DFT results

## BaSrI2Cl2 (R3m)
HSE results
remark: doubtful: the cell and its end members may not have kept one structure
ΔE_mix vs. R-3m BaSrCl4 and R-3m BaSrI4: 79.40 meV atom⁻¹